Computed values

- Mo(110): cyclo[CH₂CH₂CH₂CH₂CH₂]* → cyclo[CH₂CH₂CH₂CH₂CH]* + H*: harmonic transition-state theory on RPBE//rev-vdW-DF2 log10 of the backward rate constant in s⁻¹ (300 °C, per site at unit coverages) 3.2, log10 of the reaction probability per collision from the gas (300 °C) -13.7